Computed values

crystal  space group  case  functional  remark  result
AgBa  #62  r2SCAN structure, axes b < c < a  r2SCAN + Boltzmann transport with a constant relaxation time  this method missed its lab check on Hall coefficients for a constant mean free path; the mean Hall coefficient's sign depends on the scattering that is assumed  weak-field ordinary Hall coefficient at 295 K with the magnetic field along the a axis 5.46 ×10⁻¹⁰ m³/C; low-field Hall coefficient R_0 for H ∥ b at T = 295 K -8.79 ×10⁻¹⁰ m³/C; initial slope dρ_H/dB of the ordinary Hall resistivity at 295 K for B ∥ c (negative if electron-like) 8.59 ×10⁻¹⁰ m³/C; ordinary ⟨R_H⟩ (295 K, B → 0, orientation average) 1.75 ×10⁻¹⁰ m³/C
HgPt₅P  #123  r2SCAN structure  r2SCAN + SOC + Boltzmann transport with a constant relaxation time  the same calculation in r2SCAN missed its lab check on Hall coefficients for a constant mean free path; a component's sign depends on the scattering that is assumed  weak-field ordinary Hall coefficient at 295 K with the magnetic field along the a axis 2.14 ×10⁻¹⁰ m³/C; initial slope dρ_H/dB of the ordinary Hall resistivity at 295 K for B ∥ c (negative if electron-like) -1.23 ×10⁻¹⁰ m³/C; ordinary ⟨R_H⟩ (295 K, B → 0, orientation average) 1.02 ×10⁻¹⁰ m³/C
Heusler GaCu₂Sc  #225  r2SCAN structure  r2SCAN + Boltzmann transport with a constant relaxation time  this method missed its lab check on Hall coefficients for a constant mean free path  low-field ordinary Hall constant at 295 K (positive if hole-like) 0.109 ×10⁻¹⁰ m³/C
Ni₃Ta  #59  r2SCAN structure, axes a < c < b  LAK + Boltzmann transport with a constant relaxation time  the same calculation in r2SCAN missed its lab check on Hall coefficients for a constant mean free path; so anisotropic that a polycrystal's value can lie far from the mean  weak-field ordinary Hall coefficient at 295 K with the magnetic field along the a axis 7.27 ×10⁻¹⁰ m³/C; low-field Hall coefficient R_0 for H ∥ b at T = 295 K 1.97 ×10⁻¹⁰ m³/C; initial slope dρ_H/dB of the ordinary Hall resistivity at 295 K for B ∥ c (negative if electron-like) 2.41 ×10⁻¹⁰ m³/C; ordinary ⟨R_H⟩ (295 K, B → 0, orientation average) 3.88 ×10⁻¹⁰ m³/C